Computed values

* Ni(NH3)2Br2 [Cm]: r²SCAN+rVV10 largest site-resolved magnetic moment 1.47 μ_B, saturation magnetization 0.00 T, energy change from FM to the most stable non-FM ordering -93 meV per magnetic atom
* MnNi3P2 [Pn-3m]: r2SCAN largest site-resolved magnetic moment 2.63 μ_B, saturation magnetization 0.00 T, magnitude of the spin polarisation P at the Fermi energy 0.0 %, energy change from FM to the most stable non-FM ordering -109 meV per magnetic atom
* LiMnRuBr6 [P312]: r²SCAN+U+rVV10 largest site-resolved magnetic moment 4.53 μ_B, saturation magnetization 0.00 T, energy change from FM to the most stable non-FM ordering -1.5 meV per magnetic atom
* Cr2B2O5 [P-1]: r²SCAN+U largest site-resolved magnetic moment 3.13 μ_B, saturation magnetization 0.00 T, energy change from FM to the most stable non-FM ordering -20.2 meV per magnetic atom